Calculated properties

Formula & Symmetry & Case & Method & Computed band gap [eV] & lab value \\
\hline
AlN & Fm-3m, cubic & -2.4% biaxial strain in the (001) plane & HISS & 6.9 & unstrained AlN (2H, P63mc): band gap 6.05 eV (direct) \\
HfVPt2 & Imma, orthorhombic & - & OFR2 & 0.0 & - \\
NaInSTe & Cc, monoclinic & on the lattice of NaGaSTe & PBEsol & 1.7 & - \\
ZrPdNiGe & F-43m & - & r2SCAN+rVV10 & 0.0 & - \\